| compound | functional | VBO (Sr2Nb2O7 relative to NbFeSb) [eV] | CBO (Sr2Nb2O7 relative to NbFeSb) [eV] |
|---|---|---|---|
| Sr2Nb2O7 (010)/NbFeSb (100) stack | r2SCAN+rVV10 with HSE06 band edges | -3.04 | -0.25 |